First-principles data

| crystal | space group | case | method | remark | result |
|---|---|---|---|---|---|
| CdHg2SeTe2 | Cmc21 | (010) surface, 11.7 Å film | HSE12s | - | computed Eg (direct) 1.343 eV |
| magnesium beryllium phosphide MgBe2P2 | P-3m1 | (11-20)-oriented surface, 5.4 Å slab | r²SCAN | - | computed Eg (direct) 1.227 eV |
| Ba2NH | P-3m1 | (11-20)-oriented surface, 3.9 Å slab | SCAN | - | computed Eg (direct) 0.952 eV |
| yttrium tin carbide Y2SnC | P63/mmc | (11-20)-oriented surface, 3.6 Å slab | HSE06 | doubtful | computed Eg (direct) 0.658 eV |
| Ga2Al2BAs5 | R3m | (11-20)-oriented surface, 3.9 Å slab | HISS | - | computed Eg (direct) 2.637 eV |
| magnesium carbide MgC2 | - | (110) thin film, ~14 Å thick, outermost C replaced by Si | HSEsol | - | computed Eg (direct) 2.897 eV |
| cesium sodium scandium hydride Cs2NaScH6 | - | (110) thin film, ~9 Å thick, outermost H replaced by Br | HSE06 | - | computed Eg (direct) 2.320 eV |
| rubidium lithium selenide RbLiSe | P4/nmm | (100)-oriented surface, 16.0 Å slab | HSE06 | - | computed Eg (direct) 3.027 eV |
| lanthanum yttrium copper oxide La2YCu3O6 | C2/m | (110)-oriented surface, 10.8 Å slab | PBEsol | - | computed Eg (direct) 2.285 eV |
| CaSbO4 | P-1 | (110) surface, 11.4 Å film | vdW-DF-cx | - | computed Eg (direct) 2.503 eV |
| Mg2BrI3 | Pm | - | HSE06+D3 | - | computed Eg (direct) 4.541 eV; hole effective mass mh* harmonically averaged over directions 0.681 m₀ |
| barium strontium sulfide Ba2SrS3 | Immm | (001)-oriented surface, 13.2 Å slab | HSEsol+SOC | - | computed Eg (direct) 2.957 eV |
| ScSeS | C2/m | (001)-oriented surface, 10.1 Å slab | HSE06 | - | computed Eg (direct) 2.067 eV |
| TiPtSe4 | C2/m | sheet, 3 layers | r2SCAN+rVV10+SOC | - | computed Eg (direct) 0.804 eV |
| Sn4PtS8Se2 | Cm | 2D slab, layer count 1 | HSE06+D3(BJ) | - | computed Eg (direct) 2.068 eV |
| La2OS2 | - | (010) film, about 8 Å thick (on the ordered crystal's own axes) | HISS | - | computed Eg (direct) 3.473 eV |
| rubidium sodium hydride RbNa2H3 | Immm | (100)-oriented surface, 7.6 Å slab | N12-SX | - | computed Eg (direct) 3.324 eV |
| scandium titanium tantalum oxide ScTiTaO6 | P42nm | (100)-oriented surface, 4.7 Å slab | HSE06 | - | computed Eg (direct) 5.040 eV |
| Ag4TeO5 | I4/m | (001)-oriented surface, 7.8 Å slab | HSE06 | - | computed Eg (direct) 1.574 eV |
| Pb3Zn2S5 | C2/m | (010) surface, 6.1 Å film | HSEsol+SOC | - | computed Eg (direct) 1.187 eV |
| SrPtTeO6 | P312 | (11-20)-oriented surface, 5.2 Å slab | HSE06 | - | computed Eg (direct) 1.608 eV |
| BaHOCl | Pnma | (010)-oriented surface, 11.9 Å slab | HSE12 | - | computed Eg (direct) 6.084 eV |
| CsKZnSn intermetallic | Ama2 | - | HSE06 | - | computed Eg (direct) 1.142 eV; hole effective mass mh* harmonically averaged over directions 1.296 m₀ |
| Mg2Zn3S4Te | R3m | (11-20)-oriented surface, 7.9 Å slab | HSE06 | - | computed Eg (direct) 3.047 eV |